Computed values

lead diselenide (PbSe2) (I4/mcm, no. 140), (100) surface plane, 9.6 Å thick by HISS+SOC -> EA 4.89 eV
Mg3GaAlN4 (Cc), neutral Al-on-Mg antisite (site 3 of 3), 36-atom cell, from the pure elements by r²SCAN -> ΔE_f 2.16 eV
SiAsS (P-1), sheet, 2 layers by rev-vdW-DF2 -> directional harmonic mean hole mass ⟨1/m_h*⟩⁻¹ 3.429 m_e
As2 F12 Mn1, neutral fluorine-site vacancy (site 5 of 6) in a sheet, periodic cell with 45 atoms by HSE (remark: doubtful) -> E_vac − E_VBM 8.12 eV
Fe3 Mn2 Ni2 Pd3 (P4mm, no. 99) by SevenNet-0 (machine-learned potential) (remark: not the ground state; doubtful: it relaxed to a cell whose proportions differ from the given one's by over 8%) -> second-order elastic constant C44 71.18 GPa, Poisson's ratio (Voigt–Reuss–Hill average) 0.319, longitudinal wave speed c_L in a polycrystal 4.708 km s⁻¹, polycrystalline transverse sound velocity 2.425 km s⁻¹, Debye temperature Θ_D from the average sound velocity 347.2 K
Ge1 Sb2 Se2 Te2 (R-3m, no. 166) by r²SCAN -> density of electronic states g(E) within roughly 0.2 eV on either side of the Fermi level 0.112 states/eV per atom
Ru1 Y1 Zn2 (I4/mmm, no. 139) by r²SCAN -> formation enthalpy -0.30 eV/atom
Al9 Cu4 Ni2 (P-3m1, no. 164), substitutional cobalt impurity at the copper site (next to 8 Al and 3 Ni), substituted fraction x = 1/12 by vdW-DF2 -> density of electronic states g(E) within roughly 0.4 eV on either side of the Fermi level 0.247 states/eV per atom
NiAu2Sn4 (C2/m), (001) surface, 5.8 Å film by HSE -> calculated energy gap 0.00 eV
Co2 Fe6 Ni6 Pd1 Pt1 (Fmm2, no. 42) by PET-OMat-S (machine-learned potential) -> V/N 11.8 Å3/atom
Ti (P6/mmm) by r²SCAN -> unit-cell parameter a 4.568 Å, c 2.825 Å, crystal density 4.672 g cm⁻³, average nearest-neighbor distance 2.700 Å, shortest interatomic distance d_min 2.637 Å; vs experimental value: a = 4.625, c = 2.813 Å (ω, hexagonal, 298 K); Ti (α (hcp), P63/mmc): density 4.54 g/cm³ (293 K)
CsCl-type iron monosilicide, substitutional osmium impurity at the iron site, Os doping level: 6.25% by HSE -> density of electronic states g(E) within roughly 0.4 eV on either side of the Fermi level 0.065 states/eV per atom
Nb1 Sn2 Te8 Zr1 (Pm, no. 6) by r2SCAN+D3(BJ) -> formation enthalpy -0.43 eV/atom
Hf3ZrO (Pm-3m), N substituting for O, 12.5% N by HSE -> density of electronic states g(E) within roughly 0.4 eV on either side of the Fermi level 0.559 states/eV per atom
Cu1 Ni2 Ti1 (Pmmn, no. 59), (100) surface plane, 8.3 Å thick by HSE -> calculated energy gap 0.00 eV
Hg1 I2 Pb2 S2 (C2/m, no. 12), (010) surface plane, 8.9 Å thick by HISS -> calculated direct band gap 3.463 eV
ScPt2In (P4/mmm), (110) surface, 17.0 Å film by r²SCAN -> γ_surf 0.92 J m-2
Li6VSbO8 (P2) by B1WC -> calculated energy gap 3.80 eV
IrRh2Pt (P4/mmm), (110) surface, 9.6 Å film by r²SCAN -> γ_surf 2.69 J m-2
Mg1 O3 V1 (Cmcm, no. 63), substitutional nitrogen impurity at the oxygen site (2-fold site), substituted fraction x = 1/24 by DD-r2SCANH -> calculated widest DOS gap near the Fermi level E_F 4.865 eV, calculated energy of the lowest unoccupied state relative to the highest occupied state 4.865 eV, total magnetic moment per cell 7 μB, largest local spin magnetic moment μ_spin 0.804 μB
B6 C1 Na1 (Amm2, no. 38) by GGA-PBEsol -> incompressibility 191 GPa
Co4 Ge4 Zr3 (C2/m, no. 12), substitutional iron impurity at the cobalt site, substituted fraction x = 1/12 by GGA-PBEsol (remark: doubtful: it relaxed to a cell whose proportions differ from the given one's by over 8%) -> ΔE_sub 0.40 eV
magnesium carbonate (MgCO3) (P321, no. 150), neutral oxygen-site vacancy (site 2 of 2), periodic cell with 45 atoms by HSE -> calculated widest DOS gap near the Fermi level E_F 5.149 eV, calculated energy of the lowest unoccupied state relative to the highest occupied state 5.149 eV
Ag2 Cu1 S4 Sn1 (I-4, no. 82) by r²SCAN -> density of electronic states g(E) within roughly 0.4 eV on either side of the Fermi level 0.570 states/eV per atom
W4Mo4Cr (Fmmm), (110) surface, 8.0 Å film by PET-OMat-S (machine-learned potential) -> γ_surf 3.21 J m-2
ordered Hf0.75Ti0.25S1.25Se0.75 (Cm, no. 8), free-standing 2D crystal, 1 ML by HSEsol -> calculated energy gap 1.21 eV
Ni1 Sb3 Zr5 (P63/mcm, no. 193) by r2SCAN+SOC -> density of electronic states g(E) within roughly 0.4 eV on either side of the Fermi level 0.624 states/eV per atom
Zr3Pd5 (P4/mmm), (110) surface, 12.2 Å film by PET-MAD-S 1.6 (machine-learned potential) -> γ_surf 1.57 J m-2
Al4 Ir3 (R-3m, no. 166), neutral aluminum-site vacancy (13-fold site), periodic cell with 28 atoms by SG4 -> density of electronic states g(E) within roughly 0.4 eV on either side of the Fermi level 0.431 states/eV per atom
Cs2TcBr4I2 (I4/mmm) by r²SCAN (remark: doubtful: a missing or small moment may come from starting with too little spin, or none) -> density of electronic states g(E) within roughly 0.4 eV on either side of the Fermi level 0.881 states/eV per atom
MnFe2PdNi2 (P4mm) by GGA-PBEsol (remark: without LO-TO splitting) -> top zone-centre optical mode 284 cm-1
BiNO4 (Aem2) by r2SCAN+D3(BJ) -> electron effective mass 0.89 m_e